Simulation summary

| formula | space group | case | functional | remark | result |
|---|---|---|---|---|---|
| ordered Mg$_{0.5}$Hg$_{0.5}$Te$_{0.75}$Se$_{0.25}$ | Pm | - | r2SCAN meta-GGA | - | mean distance from Te to its 4 nearest neighbours 2.816 Å; mean distance from Se to its 4 nearest neighbours 2.645 Å |
| dinickel boride | I4/mcm | Hf substitutional on Ni, 1 in 16 | r2SCAN meta-GGA | - | density of states within about 0.4 eV of the Fermi level 0.496 states/eV per atom |
| Zr2Ti2C3 | C2/m | (001) surface, 15.8 Å film | HSE06 hybrid DFT | - | density of states within about 0.2 eV of the Fermi level 0.462 states/eV per atom |
| beta-MgMoO4 | C2/m | Ag substituting for Mo (site 1 of 2), 1 in 4 | DFT (PBEsol) | - | net spin moment of the cell 3 μB; largest spin moment on one atom 0.659 μB |
| (11-20)-oriented MgYNi$_2$Ga$_2$ surface | P-3m1 | 6.2 Å film | r2SCAN meta-GGA | - | density of states within about 0.2 eV of the Fermi level 0.591 states/eV per atom |
| InSnSb | P3m1 | (11-20) surface, 8.6 Å film | HSE06 hybrid DFT | doubtful | density of states within about 0.2 eV of the Fermi level 0.198 states/eV per atom |
| TaPbSe$_2$ | Cmcm | - | SG4 | - | density of states within about 0.4 eV of the Fermi level 0.412 states/eV per atom |
| WAlO$_4$ | C2/m | P substitutional on O (site 1 of 3), 6.25% P | DFT (PBEsol) | doubtful | net spin moment of the cell 0.500 μB; largest spin moment on one atom 0.087 μB |
| CuAuF$_5$ | C2/c | Cr substitutional on Cu, 1 in 4 | PBEsol+DMFT | - | largest lasting moment of a d shell in the paramagnet 2.943 μB; largest instantaneous moment of a d shell 3.040 μB |
| Zr$_8$Ga$_4$CN$_3$ | P-3m1 | - | r2SCAN meta-GGA | - | lattice constant a 3.287 Å; lattice constant c 27.91 Å |
| (110)-oriented Y$_5$ScAl$_4$ surface | P4/mmm | 10.1 Å film | r2SCAN+SOC | - | density of states within about 0.2 eV of the Fermi level 0.850 states/eV per atom |
| TiMnGaC | P6$_3$mc | neutral Ga self-interstitial, 32-atom cell | PBEsol+DMFT | - | largest lasting moment of a d shell in the paramagnet 0.808 μB; largest instantaneous moment of a d shell 2.061 μB |